K2 Sb1 Se4 Y1 (space group P2/m, #10), substitutional iodine on the selenium site (I_Se) (next to 1 Sb and 2 Y), 1 of 16 replaced | DFT-LDA (remark: doubtful: it includes the strain energy of another functional's geometry) | substitution energy: 0.72 eV
SrAs3 (space group C2/m), Si substituting for As (3-fold site), 1 in 48 | r²SCAN | lattice constant a: 9.667 Å | lattice constant b: 7.688 Å | lattice constant c: 5.937 Å | mean distance from the doped site to its 3 nearest neighbours: 2.405 Å | change in volume per atom: -0.259 %
Ru5Ir (space group P-62m) | r2SCAN+SOC | density of states within about 0.2 eV of the Fermi level: 0.758 states/eV per atom
Co4 Ir3 Rh1(11-20) surface (space group R3m, #160), 6.6 Å slab | GGA-PBEsol | density of states within about 0.2 eV of the Fermi level: 1.325 states/eV per atom | spin polarisation near the Fermi level: -26.18 % | largest spin moment on one atom: 1.886 μB